| Crystal | Space group | System | Method | Result |
|---|---|---|---|---|
| Hf4 N7 Ti1 Zr2 | R3m | substitutional oxygen impurity at the nitrogen site (ON) (site 4 of 7), doped with 14.3% oxygen | SCAN | DOS within ~0.4 eV of EF 0.332 states/eV per atom |
| F6 In1 Ti1 Tl1 | Cm | substitutional chlorine impurity at the fluorine site (ClF) (site 3 of 4), site fraction 1/24 | HSE06 | computed maximum bandgap in the neighbourhood of the Fermi energy 3.646 eV; computed HOMO-LUMO gap 3.646 eV |
| Ca1 Mg1 P2 Sr1(0 1 0) surface | Cmc21 | d_slab = 8.2 Å | PET-OMAD-S (machine-learned potential) | surface formation energy 0.8 J/m2 |
| Mo5 N6 Ti1 | I4/mmm | - | r2SCAN | DOS within ~0.4 eV of EF 0.314 states/eV per atom; MoN–TiN mixing energy (Pm-3m endmembers as reference) -37.66 meV/atom |